First-principles data

RuSc2Y [Cmcm, No. 63] by r²SCAN -> Fermi-level density of states 0.91 per eV per atom
Sc2AsSe [Pmmn, No. 59] by r²SCAN -> Fermi-level density of states 0.37 per eV per atom
Sc2IrAl [P4/mmm] by r²SCAN -> Fermi-level density of states 0.51 per eV per atom
NiTeSe [Cm, No. 8] by r2SCAN+rVV10 -> Fermi-level density of states 0.42 per eV per atom
Pd3MnHf8 [P4/mmm, No. 123] by r²SCAN -> Fermi-level density of states 0.69 per eV per atom
Mo3W2Nb [Imma, No. 74] by r²SCAN -> Fermi-level density of states 0.43 per eV per atom
Zr2B3 [Cmcm, No. 63] by r²SCAN -> Fermi-level density of states 0.34 per eV per atom
CaPt2 [P63/mmc] by r²SCAN -> Fermi-level density of states 0.46 per eV per atom